DFT results

| Compound | Symmetry | Functional | Remark | Result | experiment |
|---|---|---|---|---|---|
| Zr2IrGa3 | Cm, No. 8 | DFT (r2SCAN) | - | unscreened Drude ħω_p 3.11 eV; minimum unscreened plasma energy over polarizations 2.75 eV; first (lowest) plasmon energy 16.98 eV; solar absorptance of an opaque sample 45 %; T_vis of a 10 nm film 24 %; bandwidth of hyperbolic dispersion 0.00 eV | - |
| La4IrS3 | Cmmm, No. 65 | r²SCAN+rVV10 | - | shortest La–Ir bond length 2.84 Å; shortest La–S bond length 2.94 Å | - |
| marcasite-type cobalt diselenide | - | DFT (r2SCAN) | - | saturation magnetization 0.22 T; spin polarisation at the Fermi level 100 % | - |
| Ca2InBi6 | C2/m, No. 12 | r²SCAN+rVV10 | - | bulk modulus B 36 GPa | - |
| CsPdPaTe3 | P21/m | r²SCAN+rVV10 | - | E_form -1.0 eV per atom | - |
| Lu2Ni3Si5 | Ibam, No. 72 | DFT (r2SCAN) | - | shortest Ni–Si bond length 2.23 Å; shortest Lu–Si bond length 2.80 Å | - |
| As2SeS2 | P21/c, No. 14 | hybrid DFT (HSE06) | - | calculated smallest direct gap 1.92 eV; calculated E_g^SOC 1.79 eV | As2SeS2 (amorphous): optical gap = 1.79 eV (298 K, glass; edge at 15% transmission, 0.178 cm thick (absorption about 8 cm-1), optical transmission) |
| LaCoRuP2 | I-4m2, No. 119 | DFT (r2SCAN) | metallic, and in good metals electrons carry most of the heat | K/μ 1.97; longitudinal wave velocity 5.60 km/s; shear wave velocity 3.08 km/s; mean sound velocity v_m 3.43 km/s; θ_D 398 K; κ_ph,min 0.99 W/m·K | - |